DFT results

[r²SCAN] δ′-dititanium nitride in I41/amd, no. 141, Se substituting for N, 1 out of 10: substitutional energy = 4.9 eV
[AM05] rhombohedral perovskite potassium niobate, Cs substituting for K, 1 out of 9 (remark: doubtful: it includes the strain energy of another functional's geometry): substitutional energy = 1.0 eV
[SevenNet-0 (machine-learned potential)] Pb3Sr5F in Fmmm, no. 69, P substituting for F, 1 out of 4 (remark: doubtful: a label or description may not fit the structure that was computed): substitutional energy = 5.0 eV
[GGA-PBEsol] Al2Ga4P3Sb3 in P3m1, no. 156, Sn substituting for Ga (site 4 of 4), 1 out of 12 (remark: doubtful): substitutional energy = 0.8 eV
[HSE] YCu6Ga6 in C2/m, Si substituting for Ga (site 3 of 3), 1 in 12: substitutional energy = 0.4 eV
[PET-OMat-S (machine-learned potential)] tungsten dinitride in Fd-3m, no. 227, P substituting for N, 1 out of 16: substitutional energy = 2.1 eV
[PET-OMAD-S (machine-learned potential)] Cd5MgS4Te2 in Cm, no. 8, Zn substituting for Cd (site 3 of 5), 1 out of 15: substitutional energy = -0.2 eV
[PET-OMat-S (machine-learned potential)] AlGaInP3 in Pm, no. 6, Sb substituting for Ga (site 1 of 2), 1 out of 4: substitutional energy = 2.2 eV
[optB88-vdW] MoZr2HfC4 in P-1, no. 2, Ge substituting for C (next to 2 Hf, 1 Mo and 3 Zr), 1 out of 16 (remark: doubtful: it includes the strain energy of another functional's geometry): substitutional energy = 3.5 eV
[r²SCAN] Zn3BeTe4 in I-42m, no. 121, As substituting for Te, 1 out of 16: substitutional energy = 1.3 eV
[r²SCAN] NiPd6Mn in P4/mmm, no. 123, Ag substituting for Pd (next to 2 Mn, 2 Ni and 8 Pd), 1 out of 24 (remark: doubtful: the cells may be in different spin or electronic states, so their differences needn't come from the stated change): substitutional energy = 0.0 eV
[GGA-PBEsol] Ga4MnTi in P4/mmm, no. 123, Hf substituting for Ti, 1 out of 4: substitutional energy = 0.7 eV
[DFT-LDA] SiN2 in Pa-3, Mg substituting for Si, 1 in 16 (remark: doubtful: it includes the strain energy of another functional's geometry): substitutional energy = 5.0 eV
[GGA-PBEsol] H2CuSeO5 in P-1, S substituting for O (site 5 of 5), 1 in 20: substitutional energy = 2.0 eV
[HSE] weberite-type InAg2MgF7, Ti substituting for In, 1 out of 4 (remark: doubtful: it includes the strain energy of another functional's geometry): substitutional energy = -4.0 eV
[GAM] chalcopyrite CdGeP2 in I-42d, Sn substituting for P, 1 in 16 (remark: doubtful: it includes the strain energy of another functional's geometry): substitutional energy = 1.6 eV
[GGA-PBEsol] Ba3Sb2O in Pbam, no. 55, Te substituting for Sb (site 2 of 2), 1 out of 16: substitutional energy = -0.7 eV
[r²SCAN] MoNb2CN2 in P3m1, no. 156, Sb substituting for Nb (next to 3 C and 3 N), 1 out of 8: substitutional energy = 5.4 eV
[DFT-LDA] TaCo3 in P63/mmc, Rh substituting for Co, 1 in 18 (remark: doubtful: it includes the strain energy of another functional's geometry): substitutional energy = -0.1 eV
[r²SCAN] ZnLa2N2 in I4/mmm, no. 139, Al substituting for Zn, 1 out of 5: substitutional energy = -0.9 eV
[rVV10] Pt2B in P63/mmc, Co substituting for Pt, 1 in 16: substitutional energy = 0.5 eV
[GGA-PBEsol] TiZrHf3N5 in R3m, no. 160, Se substituting for N (site 2 of 5), 1 out of 20: substitutional energy = 5.1 eV
[LAK] Pb8S3Se4Te in P4/mmm, no. 123, Br substituting for Se (site 2 of 2), 1 out of 8 (remark: doubtful: it includes the strain energy of another functional's geometry): substitutional energy = 0.1 eV
[HSE] TiS2I2, Sb substituting for S (site 1 of 2) in a sheet, 1 in 12: substitutional energy = 1.5 eV